## NbTaS3Se in P3m1, trigonal, (0001) biaxial strain, ε_∥ = +1.6%, ε_⊥ = 0
revTPSS results
density of states within about 0.2 eV of the Fermi energy: 0.842 states/eV per atom

## ReSSe, sheet
revPBE results
density of states within about 0.2 eV of the Fermi energy: 0.914 states/eV per atom
mean in-plane stiffness (2D Young's modulus): 55.76 N/m

## GeSiCSn in Pmm2
PBE+D3 results
density of states within about 0.2 eV of the Fermi energy: 0.286 states/eV per atom
avg. Fermi velocity v_F: 8.200 10⁵ m/s

## InPd6Au in P4/mmm
rVV10 results
density of states within about 0.2 eV of the Fermi energy: 0.908 states/eV per atom

## tantalum mononitride in P63/mmc, hexagonal
DFT (PBEsol) results
density of states within about 0.2 eV of the Fermi energy: 0.253 states/eV per atom
avg. Fermi velocity v_F: 4.862 10⁵ m/s

## RhCd2 in P4/mmm, +0.8% biaxial strain in the (001) plane
DFT (PBE) results
density of states within about 0.2 eV of the Fermi energy: 0.370 states/eV per atom
avg. Fermi velocity v_F: 7.269 10⁵ m/s

## LaCa7 in P-6m2, hexagonal
TPSS results
density of states within about 0.2 eV of the Fermi energy: 1.518 states/eV per atom

## CuGe3Te4 in Cmmm, orthorhombic, uniaxially strained by +0.8% along [001]
DFT (PBE) results
density of states within about 0.2 eV of the Fermi energy: 0.432 states/eV per atom
E(ε) − E(0): 0.295 meV/atom
σ (uniaxial, tension positive): 0.554 GPa